Computed values

1. Ga4P2AsSb (space group P3m1), +1% uniaxial strain along [1-100]: CAM-B3LYP E(ε) − E(0) 1.031 meV per atom, uniaxial tensile stress (negative in compression) 1.447 GPa
2. KIrS2 (space group R3m), -1.5% uniaxial strain along [0001]: HSE06 calculated E_g (direct) 2.451 eV, E(ε) − E(0) 1.296 meV per atom, uniaxial tensile stress (negative in compression) -1.385 GPa
3. KAgF6 (space group R-3m), at 4.5 GPa: PBEsol low-frequency dielectric constant 5.2
4. AlGa3N4 (space group I-42m), -4.5% [001] uniaxial strain, lateral dimensions fixed: GFN1-xTB (tight binding) E(ε) − E(0) 12.39 meV per atom, uniaxial tensile stress (negative in compression) -7.079 GPa
5. RhCaP (space group P-6m2): r²SCAN out-of-plane (c-axis) ρλ product 33.72 10⁻¹⁶ Ω m²
6. RhLiRb2Br6 (space group P-3m1), uniaxial [11-20] strain of +3%: DD-r2SCANH calculated band gap 4.29 eV
7. Cs2LiGaCl6 (space group Fm-3m), at 1 GPa: r²SCAN lowest q = 0 optical phonon frequency ν_opt (minus sign if imaginary) 62.98 1/cm, direction-averaged optical dielectric constant 3.077, directionally averaged long-wavelength refractive index 1.754, signed birefringence (n_ε − n_ω) 0.000
8. ScPdCu2Ni2 (space group Imm2): HSE06 calculated band gap 0.00 eV
9. TlSrB2O6 (space group R-3): LDA ΔE_f -2.29 eV per atom
10. In2ZnTi (space group P4/mmm), lattice fixed to that of ScZnIn2: TPSS (remark: doubtful) mean carrier speed at the Fermi energy 5.175 10⁵ m/s
11. RuSi (space group Immm): PBEsol (remark: without LO-TO splitting) top zone-centre optical mode 492 1/cm
12. Al3InSb2P2 (space group P3m1): r²SCAN electron band mass 0.15 m₀